With r2SCAN ΔSCF on r2SCAN+rVV10 geometries, we obtain for a C atom (in C4H13N2OSn; bonded to 3 H and N; C-N 1.48 Å; one of 2 alike) of the adsorbed product of the step O-Sn(NMe2)3* + H2O → O-Sn(NMe2)2(OH)* + HNMe2 (earlier: Sn(NMe2)4 binds at O-H and loses NMe2 as HNMe2) on am-InGaZnO₄ with a surface OH concentration of 6.9 per nm² (coverage 0.86 per nm²) (remark: not checked against measurements; one small patch, and a learned potential made the glass; the surface is metastable, as it has a lower form; the product may have lower forms) a C 1s XPS peak shift in binding energy, referenced to the C site bonded to 3 H and N in the gas-phase TDMASn precursor of -0.81 eV, a C 1s core-level shift in the initial-state approximation, referenced to C bonded to 3 H and N in gaseous tetrakis(dimethylamino)tin of 0.05 eV and a ΔEFS, final-state part of the C 1s CLS referenced to C bound to 3 H and N in gaseous Sn(N(CH3)2)4 of -0.86 eV. With PBEsol ΔSCF on r2SCAN+rVV10 geometries, we obtain for an O atom (in HO2; bonded to O, and to C of the surface) of reacted O2 (turned into HO2 (with H from the slab, on C)) on H-terminated 4H-SiC(0001̄) (one H per surface C) (coverage 1.02 per nm²) (remark: other products may be lower; less sure, as electrons probably drifted into a level that the hole pulls down) a binding energy Eb of the oxygen 1s level with respect to the vacuum level of the surface without adsorbates (calibrated to one measured line) of 536.62 eV. Calculations on a Rh_Al center in sapphire (Al₂O₃) (charge +2, spin 1, about C1 symmetry, nucleus: Al with 6 O at 1.81 to 2.03 Å, 2.88 Å from the atom with the most spin) with PBEsol on HSE06 geometries yield an aluminum-27 nuclear quadrupole coupling eQV_zz/h of -3.02 MHz and a net unpaired spin inside the atomic Voronoi polyhedron of 0.005 electrons. Calculations on the band of the rock of CH3 bonded to Si (the highest in wavenumber of 3 such; 3 modes per cell) at the reacting site after the step O-H* + SiMe3(NMe2) → O-SiMe3* + HNMe2 on α-cristobalite SiO2(101) with 2.4 OSiMe3 and 2.4 OH per nm² (1.6 nm² cell) with rev-vdW-DF2 (remark: not checked against measurements; one of several forms of this termination; the product may have lower forms) yield an integrated IR absorption intensity per cell, polarised along the surface normal of 32 km/mol. With r2SCAN meta-GGA, we obtain for the (Liᵢ + N_O) complex in OZn (charge 0, Cs symmetry, local vibrational mode: the 3rd highest of 6, mainly a stretch of Zn-N) (remark: its lab check passed, but had no case like this; may lie within the host's longitudinal optical band) a harmonic vibrational wavenumber of 610 cm⁻¹ and a ν̃_harm (¹⁴N → ¹⁵N at the defect's N) of 595 cm⁻¹. With r2SCAN+rVV10, we obtain for the band of the antisymmetric N-H stretch of weakly hydrogen-bonded NH2 bonded to Si (one mode per cell) at the reacting site after the step N-HfCl3* + N2H4 → N-HfCl2(NHNH2)* + HCl (earlier: HfCl4 binds at N-H and loses Cl as HCl) on β-Si₃N₄(0001) with surface densities of 6.0 nm⁻² for NH₂ and 6.0 nm⁻² for NH (1.5 nm² cell) (remark: such values missed their lab check in r2SCAN+rVV10; the product may have lower forms) an ω_harm of 3604 cm⁻¹ and a ν̃_harm with H replaced by ²H of 2655 cm⁻¹. With HSE06 hybrid DFT, we obtain for an Al_Pb center in tetragonal O₃PbTi (remark: the host's gap is unsure; not checked against measurements) a trap depth Ec − Et (+1/0) of 0.31 eV. With rev-vdW-DF2, we obtain for the elementary step CHCHCHCHCHCH* + O* → CHCHCHCHCCH* + OH* on W(110) (remark: this method missed its lab check) an Ea relative to separately adsorbed reactants of 1.59 eV. With TASK, we obtain for H interstitial near the Si(111) interface with Si₃N₄ (3.1 Å into the amorphous Si3N4 from interface 2, bonded to 2 Si at charge +1, bonded to 1 Si at charge -1) (remark: one site in one model; shallow levels aren't counted; includes a wider rearrangement of the stack; its depth differs with its charge) a stable charge state at the Si VBM of 1 e and a stable charge state at the Si CBM of -1 e. Calculations on an In atom (bonded to 6 O; 3.89 Å from the defect) at an O vacancy holding one H (charge +1; as H on metal; the missing O was bonded to 2 In and 2 Ga; nearest metals Ga at 2.0 Å, In at 2.0 Å, In at 2.2 Å, Ga at 2.5 Å and Ga at 3.7 Å) in amorphous indium-gallium oxide (2:1 In:Ga) with r2SCAN meta-GGA (remark: not checked against measurements; a learned potential made the glass; without the cell's charged background, about 0.2 eV higher per unit of positive charge; with the core hole its sign may differ) yield an In 1s binding energy shift without final-state effects, relative to the In average in the defect-free film of 0.02 eV and a defect-induced initial-state shift in the In 1s binding energy of the same atom of 0.01 eV. With HSE06 hybrid DFT, we obtain for the Si vacancy (V_Si) near the Al₂O₃/4H-SiC(0001) interface (3.3 Å into the 4H-SiC from interface 1, the Si face, (0001), of 4H-SiC against Al2O3, at a site bonded to 4 C) (remark: one site in one model) a M_tot (spin) for charge state -2 of 2 μB, a smallest C-C interatomic distance across the vacant site (charge state -2) of 3.28 Å and a Hirshfeld spin population of the most spin-polarized atom, C, charge state -2 of 0.49 μB. Calculations on a short-circuited Mo(110)/ZrO₂(001)/Mo(110) capacitor with a polar Pca2_1 film (8 cation planes thick, bcc Mo strained to fit the film, abrupt single-domain model, polarization counted from cubic fluorite, with 1/2 N added for each outermost cation at its top interface, polarized away from the top interface, at the interface that the polarization points toward) with r2SCAN+rVV10 (remark: not checked against measurements; the film reconstructed here) yield an interplanar distance from the film's interfacial cation layer to the nearest electrode plane of 2.57 Å, a first-layer buckling of the electrode of 0.32 Å, a Bader charge per unit area of the electrode half nearer the interface of 0.42 e/nm², an average Bader charge per O atom in the film's outermost O layer of -1.26 e and a furthest extent of the film's oxygen beyond its last cation layer towards the electrode of 1.13 Å.